When In7Ir4Ca3 in #12 is calculated with DFT-r2SCAN, the real dielectric function ε1(633 nm) is -6.1 and the dielectric loss factor ε″ at 633 nm wavelength is 17.